Calculated properties

The reaction C2H5S2* → C2H4S + S* + H* at a full inhibitor layer of 1,2-ethanedithiol (bound by ethanedithiol + OH* → C2H5S2* + H2O; 3.3 per nm²) on amorphous HfO2 with 6.7 OH per nm² (1.19 nm² cell) was studied in r2SCAN+rVV10 (remark: one patch of a glass that a learned potential made), where its Bader charge of the reacting O atom at the transition state equals -1.34 e, its Bader charge of the reacting S atom at the transition state equals -0.94 e and its Bader charge of the reacting H atom at the transition state equals 0.53 e.
The reaction O-H* + RuCpEt(CO)2 → O-RuEt(CO)2* + CpH (RuCpEt(CO)2 = dicarbonyl(cyclopentadienyl)(ethyl)ruthenium) at a full inhibitor layer of acetic acid (bound by AcOH + OH* → C2H3O2* + H2O; 3.4 per nm²), less one molecule per cell, on a-SiO2 with a surface OH coverage of 4.1 per nm² (1.45 nm² periodic slab model) was studied in r2SCAN+rVV10 (remark: one patch of a glass that a learned potential made; the slab has a lower form), where its Bader charge of the reacting O atom at the transition state equals -1.46 e, its Bader charge of the reacting H atom at the transition state equals 0.48 e, its Bader charge of the reacting Ru atom at the transition state equals 1.05 e and its Bader charge of the reacting C atom at the transition state equals -0.21 e.